Computed values

| Crystal | Space group | Theory | Mean interband ε2 from 800 to 2500 nm |
|---|---|---|---|
| AgPd2Ba | R-3m, No. 166 | DFT-r2SCAN | 4.9 |
| RuFeZr2 | P4/mmm, No. 123 | DFT-r2SCAN | 37 |
| MoW6V2 | P-3m1, No. 164 | DFT-r2SCAN | 36 |
| Al8ZnNi6 | R-3, No. 148 | DFT-r2SCAN | 18 |
| Ga2Rh2Ca | P4/mbm, No. 127 | DFT-r2SCAN | 20 |
| Ag7Au2 | P-31m | DFT-r2SCAN | 14 |
| PtTbGe2 | Immm, No. 71 | DFT-r2SCAN | 22 |
| Mn2RhAuN | P4/mmm | DFT-r2SCAN | 23 |
| RuCo2Mn | P4/mmm, No. 123 | DFT-r2SCAN | 43 |
| Nb2Au2Al | Cmmm | DFT-r2SCAN | 34 |
| Ba6PtAu5 | Cmmm | DFT-r2SCAN | 4.2 |
| Co3SmB2 | P6/mmm, No. 191 | DFT-r2SCAN | 35 |